Within r2SCAN+rVV10, the reaction SiHCl(g) → SiHCl* (addition to dangling bonds; the Si atom bridges the two sites) at two neighbouring rebonded atoms at a step's foot (bare Si and bare Si) on clean stepped Si(001)-2×1 with rebonded SB steps (4.73 nm² surface cell) (remark: a structure isn't fully relaxed; the steps were kept buckled, though a level form with spins is lower in some methods) is found to have a newly formed Si–Si bond length in the product (shorter of two) of 2.41 Å and a final-state Si–Si bond length for the longer of the two newly formed bonds of 2.42 Å.